DFT results

vdW-DF run on Ga3SbAs2 in P3m1, neutral missing As atom (VAs) (site 1 of 4), relative to the pure elements, supercell of 48 atoms (remark: doubtful: it includes the strain energy of another functional's geometry) finished: defect formation enthalpy ΔH_f = 1.5 eV
PET-OMat-S (machine-learned potential) run on Mg2Si in Fm-3m, neutral Si interstitial, 24-atom cell, Si-rich finished: defect formation enthalpy ΔH_f = 1.9 eV